Calculated properties

| Compound | Space group | Theory | Width of the photon-energy range with hyperbolic dispersion [eV] | Mean ε2 over 800–2500 nm (interband only, no Drude term) |
|---|---|---|---|---|
| Ca2Ir3AgSn4 | P-4m2, no. 115 | DFT-r2SCAN | 0.00 | 43 |
| Ba2Ir3PdSn4 | P-4m2, no. 115 | DFT-r2SCAN | 0.00 | 37 |
| SrScAg2 | P4/mmm, no. 123 | DFT-r2SCAN | 0.00 | 22 |
| Sc6Cu5Al | Cmmm, no. 65 | DFT-r2SCAN | 0.00 | 25 |
| Sc2Ni2Pd | P4/mbm, no. 127 | DFT-r2SCAN | 0.00 | 41 |
| Nb8Au | I4/mmm, no. 139 | DFT-r2SCAN | 0.00 | 70 |
| SnSbTe4 | C2/m | r2SCAN+rVV10 | 0.75 | 40 |
| YSc2NiCu2Al3 | Amm2 | DFT-r2SCAN | 0.00 | 28 |
| La2Au4Al3Ge | P-4m2, no. 115 | DFT-r2SCAN | 0.00 | 28 |
| LaAu2GaAl | P4/nmm, no. 129 | DFT-r2SCAN | 0.00 | 34 |
| Ti3Pd12Zn | P4/mmm, no. 123 | DFT-r2SCAN | 0.00 | 31 |
| Sc4RuPd3 | P4/mmm | DFT-r2SCAN | 0.00 | 27 |
| Mg4Zn2In5 | P2/m, no. 10 | DFT-r2SCAN | 0.00 | 76 |
| Sc4Pt2In5 | P2/m, no. 10 | DFT-r2SCAN | 0.00 | 40 |
| CrCo2Rh | I-4m2 | DFT-r2SCAN | 0.00 | 46 |
| YSc3Pt2 | Pmc21 | DFT-r2SCAN | 0.00 | 27 |
| ScMg2Pd2Zn2 | C2/m, no. 12 | DFT-r2SCAN | 0.00 | 25 |
| BaIn4 | I4/mmm, no. 139 | DFT-r2SCAN | 0.17 | 29 |
| Mg5Al9 | R-3m, no. 166 | DFT-r2SCAN | 0.00 | 97 |
| Tb6Ni2Sn | Immm, no. 71 | DFT-r2SCAN | 0.00 | 39 |
| SrPd2In2 | C2/m | DFT-r2SCAN | 0.00 | 33 |
| Mg2Ag2Ga | C2/m, no. 12 | DFT-r2SCAN | 0.00 | 48 |
| BaPdCuSn2 | I-4m2, no. 119 | DFT-r2SCAN | 0.00 | 18 |
| Ca8CuGa2 | C2/m, no. 12 | DFT-r2SCAN | 0.00 | 33 |
| Y2Pt4Al3Si | P-4m2 | DFT-r2SCAN | 0.00 | 45 |
| Y2Pt2Zn | Immm | DFT-r2SCAN | 0.00 | 31 |
| NbIr4Al5 | P4/mmm | DFT-r2SCAN | 0.00 | 30 |
| La3Rh4Ga4 | C2/m, no. 12 | DFT-r2SCAN | 0.00 | 41 |
| NiSnBi | R-3m, no. 166 | r2SCAN+rVV10 | 0.00 | 37 |
| ZrNb5Mo6 | Immm | DFT-r2SCAN | 0.00 | 35 |
| LaMg2Ag2 | I4/mmm, no. 139 | DFT-r2SCAN | 0.00 | 32 |
| BaAgAl | P2_1/c, no. 14 | DFT-r2SCAN | 0.00 | 35 |